| Crystal | Space group | Case | Theory | Remark | Result |
|---|---|---|---|---|---|
| Y₄RuNi₃ | I4/mmm, #139 | ordered I4/mmm structure with 50% unlike-atom pairs | r²SCAN+rVV10 | - | density of states within about 0.4 eV of the Fermi level 0.586 states/eV per atom; energy relative to the P4/mmm order 8.462 meV/atom |
| C₆H₈O₄ | P1̄, #2 | - | HSE06+D3 | - | calculated band gap 4.8 eV |
| Fr₃HBr₂ | P3̄m1, #164 | - | PET-MAD-S 1.6+D3(BJ) (machine-learned potential) | - | volume 42 Å³/atom |
| CrCdO₆I | P3̄1c, #163 | ISPIN = 1 | HSE06 | doubtful: it includes the strain energy of another functional's geometry | energy relative to the ferromagnetic start 3117 meV per Cr atom |